Computed values

PW91 gives Sr₂TiTaO₆ (space group P4/mmm, No. 123) a D(E) averaged from about 0.2 eV below to about 0.2 eV above E_F of 0.222 states/eV per atom.
PBE predicts that AlGa3N2Sb2 (space group Cm) (at 4.5 GPa) has a D(E) averaged from about 0.2 eV below to about 0.2 eV above E_F of 0.210 states/eV per atom.